Simulation summary

[vdW-DF-cx] CoMn3Si4 in R3, -2% [0001] uniaxial strain: net magnetic moment μ = 0.17 μB per atom
[r2SCAN] In6ClBr5 in C2/m: E_f = -0.82 eV/atom
[PBEsol] Ti3ZrSi4 in Pmmm (remark: without LO-TO splitting): highest optical phonon frequency at Γ = 388 1/cm
[PBEsol] HfSiCSn in Pmm2, in the GeSiCSn lattice: density of states N(E) averaged over approximately E_F ± 0.2 eV = 0.740 states/eV per atom, mean Fermi speed = 3.147 10⁵ m/s
[PBE] CoPtGeSi in Pm, (100) plane strained biaxially by -1.5%: theoretical energy gap = 0.00 eV
[MEAM (force field)] Fe3Mn2 in Fmmm, -2.4% [010] uniaxial strain: cell volume per atom = 11.9 A^3/atom
[WC] WZrSi4 in C2/m: density of states N(E) averaged over approximately E_F ± 0.2 eV = 0.313 states/eV per atom
[LAK] SnCs2GeI6 in P4/m, -1% [001] uniaxial strain (remark: doubtful: it includes the strain energy of another functional's geometry): total energy per atom referenced to zero strain = 1.672 meV/atom
[PBE] Al2In in Immm (remark: doubtful: the k-mesh, or the interpolation on it, may be too coarse): density of states N(E) averaged over approximately E_F ± 0.2 eV = 0.456 states/eV per atom, mean Fermi speed = 12.78 10⁵ m/s
[PET-MAD-S 1.6 (machine-learned potential)] Ti2ZrTaSi4 in Pmmm: E_f = -0.42 eV/atom
[PBE] ScGe2SbTe5 in P3m1 (remark: doubtful: it includes the strain energy of another functional's geometry): E_f = -0.40 eV/atom
[LDA] ZnCdS2 in P-4m2, -1% [110] uniaxial strain: static k value = 9.3
[GFN1-xTB (tight binding)] Al4P2AsSb in R3m: lowest Γ-point phonon frequency excluding acoustic modes (imaginary reported as negative) = 15.22 1/cm
[LDA] TaVAs2Br2, 2D sheet: net magnetic moment μ = 0.00 μB per atom
[r2SCAN] Ti3HfSi4 in Pmc21: mass density = 5.874 g/cm^3, average distance from each atom to its closest neighbor = 2.495 Å, length of lattice vector a = 3.670 Å, lattice constant b = 10.11 Å, c-axis length = 6.619 Å
[SevenNet-0 (machine-learned potential)] NbTaLi8K2O10 in P1: cell volume per atom = 11.4 A^3/atom
[LDA] w-boron nitride: energy per atom referenced to the P63/mmc structure = -45.15 meV/atom
[PET-OMAD-S (machine-learned potential)] Al6PN5 in P31m: lowest Γ-point phonon frequency excluding acoustic modes (imaginary reported as negative) = 198.7 1/cm
[PET-OMAD-S (machine-learned potential)] AlB5N3As3 in Cm: bulk elastic modulus = 165 GPa
[r2SCAN] tetragonal calcium titanate perovskite: energy per atom referenced to the Cmcm structure = 5.78 meV/atom
[PBEsol] AlGa5As6 in P3m1, (0001) plane strained biaxially by +1.2%: cell volume per atom = 23.1 A^3/atom
[PBE] SnInSc6C2 in Fm-3m, -2% [110] uniaxial strain: cell volume per atom = 18.4 A^3/atom
[GW (G0W0@PBE)] GeSi3 in R3m, +2% biaxial strain in (0001), no Poisson relaxation: theoretical lowest direct bandgap = 1.304 eV
[optB86b-vdW] tetragonal silver indium sulfide: theoretical lowest direct bandgap = 0.358 eV; vs measured: band gap 1.87 eV (chalcopyrite, 300 K)